atomic Br adsorbed on Al-terminated Al3Ti(110) precovered with 5.7 Al(CH3) per nm², 1.4 nm² cell / rev-vdW-DF2 (remark: an adsorbed state may be short-lived; the layer has a lower arrangement that the search missed; the search may have missed a lower arrangement of the layer) / shortest bond from adsorbate Br to surface Al: 2.54 Å